trigonal KAgTiF$_{6}$ in P312, no. 149 by rSCAN (remark: doubtful) → average electron effective mass 7.06 m_0
rhombohedral SrAuNiZn in R3m, no. 160 by MS2 → computed band gap 0.00 eV
monoclinic Be$_{2}$Zn$_{2}$Te$_{3}$Se in C2, no. 5 by PBEsol+D3 (remark: doubtful: it includes the strain energy of another functional's geometry) → alloy formation enthalpy from the I$\bar{4}$2d parent compounds BeZnTe$_{2}$ and BeZnSe$_{2}$ 14.64 meV/atom
tetragonal TiNbZn$_{2}$ in P4/mmm, no. 123 by PET-OMAD-S (machine-learned potential) → formation energy per atom -0.16 eV per atom
orthorhombic CaCrOTe in Pmn2$_{1}$, no. 31 by PBEsol → net magnetic moment μ 0.04 μB per atom
tetragonal ordered Si$_{0.125}$Ge$_{0.875}$ in P$\bar{4}$m2, no. 115, uniaxially strained by -3% along [110] by HSE06 → avg. transverse strain ε$_{T}$ 0.834 %
CaZnSi2N4 in I-4 by vdW-DF (remark: doubtful) → directional harmonic mean hole mass ⟨1/m$_{h}$*⟩⁻¹ 2.843 m_0
tetragonal IrRhSn$_{4}$ in P4/mmm, no. 123 by PBEsol → volume per atom 21.2 A^3/atom
YSc4InN6 in P3m1 by PET-OMAD-S (machine-learned potential) → formation energy per atom -1.65 eV per atom
tetragonal Ba$_{2}$HgTe$_{2}$F$_{2}$ in P$\bar{4}$m2, no. 115 by HSE06 → computed band gap 1.88 eV
triclinic Mg$_{2}$SnPbPAs$_{3}$ in P1, no. 1 by r2SCAN → directional harmonic mean hole mass ⟨1/m$_{h}$*⟩⁻¹ 0.182 m_0, frequency of the highest optical mode at Γ in the computed cell 337.6 1/cm, alloy formation enthalpy from the C2 parent compounds Mg$_{2}$Sn$_{2}$PAs$_{3}$ and Mg$_{2}$Pb$_{2}$PAs$_{3}$ -0.085 meV/atom
rhombohedral Cd$_{3}$HgS$_{2}$Se$_{2}$ in R3m, no. 160, biaxially strained by +1% in the (10$\bar{1}$0) plane by PBEsol → min. optical phonon freq. at Γ (imag. as negative) 24.11 1/cm